LAK on r2SCAN geometries run on InGaZnO₄ (amorphous), In atom (bonded to 4 O and 1 H; to 5 O without the defect; 1.87 Å from the defect) at an O vacancy holding one H (charge +1; as H on metal; the missing O was bonded to 2 In and 2 Zn; nearest metals Zn at 1.9 Å, In at 2.0 Å, In at 2.4 Å, Zn at 2.5 Å and Zn at 3.8 Å) (remark: such values missed their lab check, which had only other elements; a learned potential made the glass) finished: ¹¹⁵In NQCC (C_Q) = 285 MHz